Compound; Symmetry; measured; Method; Result
YGaMoO6; #14; -; r²SCAN; "D_calc 5.57 g/cm^3; energy relative to competing phases 68 meV per atom; cohesive energy Ec 5.90 eV atom⁻¹"
Ba2Zn4Mn2As2Te5; #164; -; r²SCAN+rVV10; "largest atomic magnetic moment 4.11 Bohr magnetons; magnetisation μ0M 0.00 T; Fermi-level spin polarization magnitude 0.00 %; ferromagnetic stabilization energy relative to the lowest competing magnetic order -129 meV per magnetic atom"
Ni2Sc5SbO12; #24; -; r²SCAN+U+rVV10; magnetic moment per atom 0.00 μ_B/atom
Pt2Au2IrO5; Pm; -; r²SCAN; ΔHf -0.53 eV atom⁻¹
CsMnO2; #141; -; r²SCAN+U; cell volume per atom 20.0 Å^3/atom
WNi3Cu2; P-3m1; -; r²SCAN; ΔHf 0.15 eV atom⁻¹
La2PdAg2Bi4; #63; -; r²SCAN+rVV10; ΔHf -0.66 eV atom⁻¹
Zr2VMo5N3; #123; -; r²SCAN; "D_calc 8.57 g/cm^3; energy relative to competing phases 87 meV per atom; cohesive energy Ec 6.19 eV atom⁻¹; density of states at the Fermi level 0.49 per eV per atom"
Y2Mn3P4; C2/m; -; r²SCAN+rVV10; "D_calc 4.29 g/cm^3; energy relative to competing phases 57 meV per atom; cohesive energy Ec 4.80 eV atom⁻¹; density of states at the Fermi level 0.08 per eV per atom"
manganese orthosilicate; #139; Mn2SiO4 (tephroite, Pnma): formation enthalpy = -1731.5 kJ/mol (298.15 K); r²SCAN; ΔHf -2.15 eV atom⁻¹
spinel Cu2GeO4; #141; -; r²SCAN+U; magnetic moment per atom 0.00 μ_B/atom
Ti5Si2O; #62; -; r²SCAN; "D_calc 4.63 g/cm^3; energy relative to competing phases 48 meV per atom; cohesive energy Ec 5.67 eV atom⁻¹; density of states at the Fermi level 0.46 per eV per atom"